- Cd3MgSeTe3 [R3m, rhombohedral]: PET-OMAD-S (machine-learned potential) ΔH_f -0.5 eV per atom
- LiZnAsO4 [I-4, tetragonal]: AM05 hole eff. mass (directional harmonic avg.) 3.106 m0
- Ta2VAlN2 [P4/nmm, tetragonal]: r2SCAN volume per atom 12 Å3/atom
- LiMgPtSn [F-43m, cubic]: PBEsol ΔH_f -0.7 eV per atom
- AuCu [Pm-3m, cubic]: r2SCAN+D3(BJ)-ATM average DOS within approximately ±0.2 eV of the Fermi level 0.272 states/eV per atom, average v_F 13.10 10⁵ m/s, energy difference ΔE with respect to the I41/amd phase -15.31 meV atom⁻¹
- Ru5Ge [P2/m, monoclinic]: LDA (remark: doubtful: it includes the strain energy of another functional's geometry) ΔH_f 0.1 eV per atom
- Nb4V3Mo2 [P-3m1]: r2SCAN average DOS within approximately ±0.2 eV of the Fermi level 1.099 states/eV per atom
- Na2BaSiS4 [I-42m, tetragonal]: SCAN hole eff. mass (directional harmonic avg.) 1.304 m0